Calculated properties

Compound & Space group & System & Functional & Remark & Formation energy (E$_F$ = E$_g$/2) [eV] \\
\hline
ordered Mg$_{0.5}$Cd$_{0.25}$Zn$_{0.25}$O & I$\bar{4}$2m, tetragonal & Tb-on-Cd substitution (Tb$_{\mathrm{Cd}}$), in the growth that favours it most & r²SCAN with HSE06 band edges & further charges may be stable & -0.17 \\